First-principles data

formula & system & method & remark & result \\
\hline
amorphous InGaZnO$_4$ surface with an OH density of 6.9 nm⁻² & reaction O-Hf(C5H5)(NMe2)2* + H2O → O-Hf(C5H5)(NMe2)(OH)* + HNMe2 (co-reactant's ligand exchange; following O-H* + HfCp(NMe2)3 → O-Hf(C5H5)(NMe2)2* + HNMe2; the grafted Hf is bonded to two O of the surface), surface supercell of 1.16 nm² & r²SCAN+rVV10 & one patch of a glass that a learned potential made; the saddle may be that of another motion & zero-point correction to E$_a$ from the adsorbed state -0.08 eV; change in the transition-state energy on including ZPE, versus separated reactants 0.04 eV \\
Ge(111) surface with each topmost Ge atom bonded to one H atom & etch step (*Ge)3GeBr + HBr(g) → (*Ge)2GeBr2 + *GeH (HBr breaking the Ge-Ge back bond), in-plane cell area of 1.25 nm² & r²SCAN+rVV10 & - & ZPE(TS) − ZPE(adsorbed reactant) -0.06 eV; transition-state ZPVE relative to that of the separated reactants -0.02 eV; ZPE(adsorbed reactant state) − ZPE(separated reactants) 0.03 eV; ΔZPE_rxn (separated reactants → product) 0.06 eV \\
OH-terminated amorphous SiO$_2$ (4.1 OH nm⁻²) & etch step (*O)2SiF2 + HF(g) + iPrOH(g) → (*O)SiF3 + *OH + CH3(CH(CH3)(OH))(g) (HF breaking the Si-O back bond, with iPrOH as the proton's relay; once the site has reacted with 1 HF), 1.45 nm² slab cell, reaction at the Si with starting bonds of 1.57 and 1.58 Å to F and 1.60 and 1.61 Å to O, of which the 1.61 Å one is cleaved & r²SCAN+rVV10 & one patch of a glass that a learned potential made; one site of one small amorphous model; the surface is metastable, as it has a lower form & ZPE(TS) − ZPE(adsorbed reactant) -0.05 eV; ΔZPE for co-adsorption of both molecules prior to reaction 0.16 eV \\